At the rev-vdW-DF2 level, an ordered monolayer of the amine C4H11N (R-NH2 → RNH2*, R = butyl) on bare monoclinic HfO2(001) (remark: this kind of calculation missed its lab check; at one density or more, includes a rearrangement of the surface) shows a coverage Γ with the lowest energy per adsorbed molecule (2.53 or 3.79) of 2.53 molecules/nm².
According to r²SCAN+rVV10 on rev-vdW-DF2 geometries, an ordered monolayer of the thiol C12H26S (R-SH → RS* + ½ H2, R = dodecyl) on bare W(110) (remark: this kind of calculation missed its lab check) has a surface coverage that minimizes the energy per molecule (out of 3.54, 4.04 and 4.72) of 4.04 molecules/nm².
According to BEEF-vdW on rev-vdW-DF2 geometries, an ordered monolayer of the carboxylic acid C19H38O2 (R-COOH → RCOO* + H*, R = octadecyl, H* on a surface anion) on pristine (101) face of TiO2 in the anatase structure (remark: this kind of calculation missed its lab check) has a surface coverage that minimizes the energy per molecule (out of 2.58, 3.45 and 5.17) of 2.58 molecules/nm².
According to optB88-vdW on rev-vdW-DF2 geometries, an ordered monolayer of the carboxylic acid C11H5F17O2 (R-COOH → RCOO* + ½ H2, R = 1H,1H,2H,2H-perfluorodecyl) on clean Cu(100) single-crystal surface (remark: this kind of calculation missed its lab check) has a surface coverage that minimizes the energy per molecule (out of 2.25, 2.63 and 3.16) of 2.63 molecules/nm².
At the optB88-vdW on rev-vdW-DF2 geometries level, an ordered monolayer of the thiol C8H18S (R-SH → RS* + H*, R = octyl, H* on a surface anion) on bare rutile SnO2(110) (remark: this kind of calculation missed its lab check; sensitive to the slab's thickness; at one density or more, the slab's gap closes, so charge may pass between its sides) shows a surface coverage that minimizes the energy per molecule (out of 2.33, 3.11 and 4.66) of 2.33 molecules/nm².
According to r²SCAN+rVV10 on rev-vdW-DF2 geometries, an ordered monolayer of the phosphonic acid C4H11O3P (R-PO(OH)2 → RPO3H* + H*, R = butyl, H* on a surface anion) on pristine (-111) facet of monoclinic-phase ZrO2 (remark: this kind of calculation missed its lab check; at one density or more, a proton has passed between the heads, so the equation gives their average form; at one density or more, protons moved, so the layer isn't quite the equation's product) has a coverage Γ with the lowest energy per adsorbed molecule (2.25 or 4.51) of 2.25 molecules/nm².
According to optB88-vdW on rev-vdW-DF2 geometries, an ordered monolayer of the alcohol C12H26O (R-OH → RO* + H*, R = dodecyl, H* on a surface anion) on clean (0001) facet of α-phase Al2O3 (remark: this kind of calculation missed its lab check) has a surface coverage that minimizes the energy per molecule (out of 2.56, 3.41 and 5.11) of 3.41 molecules/nm².
According to rev-vdW-DF2, an ordered monolayer of the thiol C8H18S (R-SH → RS* + H*, R = octyl, H* on a surface anion) on pristine Cu2O(111) (remark: this kind of calculation missed its lab check; a non-stoichiometric surface may be more stable; at one density or more, the molecules pull a cation off the surface, and may etch it; at one density or more, includes a rearrangement of the surface) has a coverage Γ with the lowest energy per adsorbed molecule (3.23 or 4.84) of 3.23 molecules/nm².
At the rev-vdW-DF2 level, an ordered monolayer of the amine C18H39N (R-NH2 → RNH2*, R = octadecyl) on pristine (001) facet of monoclinic-phase WO3 (remark: this kind of calculation missed its lab check) shows a coverage Γ with the lowest energy per adsorbed molecule (1.84 or 3.69) of 3.69 molecules/nm².
At the r²SCAN+rVV10 on rev-vdW-DF2 geometries level, an ordered monolayer of the carboxylic acid C7H6O2 (R-COOH → RCOO* + ½ H2, R = phenyl) on clean Ru(0001) single-crystal surface (remark: this kind of calculation missed its lab check) shows a surface coverage that minimizes the energy per molecule (out of 3.17, 3.97 and 4.54) of 3.97 molecules/nm².
At the r²SCAN+rVV10 on rev-vdW-DF2 geometries level, an ordered monolayer of the thiol C6H6S (R-SH → RS* + ½ H2, R = phenyl) on bare Mo(110) (remark: this kind of calculation missed its lab check) shows a surface coverage that minimizes the energy per molecule (out of 3.58, 4.09 and 4.77) of 3.58 molecules/nm².
According to rev-vdW-DF2, an ordered monolayer of the silanetriol C6H8O3Si (O-H* + R-Si(OH)3 → O-Si(OH)2R* + H2O, R = phenyl) on OH-terminated α-cristobalite SiO2(101) (single silanols, 4.9 nm⁻²) (remark: this kind of calculation missed its lab check; the silanes aren't cross-linked; at one density or more, includes a rearrangement of the surface) has a coverage Γ with the lowest energy per adsorbed molecule (2.45 or 4.9) of 2.45 molecules/nm².
According to optB88-vdW on rev-vdW-DF2 geometries, an ordered monolayer of the phosphonic acid C8H19O3P (R-PO(OH)2 → RPO3H* + ½ H2, R = octyl) on bare Co(0001) (remark: this kind of calculation missed its lab check) has a surface coverage that minimizes the energy per molecule (out of 3.17, 3.81 and 4.76) of 4.76 molecules/nm².